Computed values

Within r²SCAN, the tetragonal Sn2Ni2Sr(101) surface (P4/nmm) (top layer a half layer of Sr, then NiSn) is found to have a mean of the two principal surface stresses (tension positive) of 0.7 N/m.
the trigonal La2CaC(10-10) surface (P-3m1) (top layer La, then CaC) was studied in r²SCAN, where its mean of the two principal surface stresses (tension positive) equals 0.6 N/m.
The (101) surface of TiRh4Zn2Al (P4/mmm) (ending in half a plane of Zn over 2 Rh) was studied in r²SCAN, where its mean of the two principal surface stresses (tension positive) equals 2.0 N/m.
Within r2SCAN+rVV10, the (001) surface of CsAuTe (Pmma) (ending in CsTe over 2 Au) is found to have a mean of the two principal surface stresses (tension positive) of 0.1 N/m.
Within r2SCAN+rVV10, the cubic Cr4GeTe8(110) surface (F-43m) (top layer CrTe2, then Cr2GeTe4) is found to have a mean of the two principal surface stresses (tension positive) of -0.2 N/m.
the tetragonal InNi2Zr2(100) surface (P4/mbm) (top layer Zr, then Ni) was studied in r²SCAN, where its mean of the two principal surface stresses (tension positive) equals 0.6 N/m.
Within r²SCAN, the trigonal IrNiF6(10-10) surface (P-31c) (top layer NiF4, then Ir2F4) is found to have a mean of the two principal surface stresses (tension positive) of -0.2 N/m.
Within r²SCAN, the hexagonal CoSc6Sb2(10-10) surface (P-62m) (top layer Sc, then Sb) is found to have a mean of the two principal surface stresses (tension positive) of 0.0 N/m.